CdCr$_4$Sb$_3$O$_{12}$ (space group Im-3, no. 204) | PBE+U | largest on-site spin moment: 2.880 μ_B